Formula	Case	Functional	Remark	ΔZPE‡ (relative to the adsorbed state) [eV]	Vibrational zero-point correction to the saddle-point energy relative to the infinitely separated reactants [eV]	ZPE correction to the reactant adsorption energy [eV]	ΔZPE of reaction (isolated reactants to isolated products) [eV]
α-cristobalite SiO2(101) with 4.9 NH2 per nm²	etch step (*O)3Si(NH2) + HF(g) → (*O)3SiF + NH3(g) (HF replacing NH2), 1.63 nm² cell	r2SCAN+rVV10	the surface is metastable, as it has a lower form	-0.03	0.07	0.1	0.04